Computed values

Calculations on Fe4Zn (space group #69) with DFT (r2SCAN) yield a states at the Fermi level per eV per atom of its element (Fe 3d) of 0.51 and a states at the Fermi level per eV per atom of its element (Zn 3d) of 0.011. Calculations on NiRuGe (space group Cm) with DFT (r2SCAN) yield a states at the Fermi level per eV per atom of its element (Ni 3d) of 0.76, a states at the Fermi level per eV per atom of its element (Ru 4d) of 0.95, a states at the Fermi level per eV per atom of its element (Ge 4s) of 0.026 and a states at the Fermi level per eV per atom of its element (Ge 4p) of 0.13.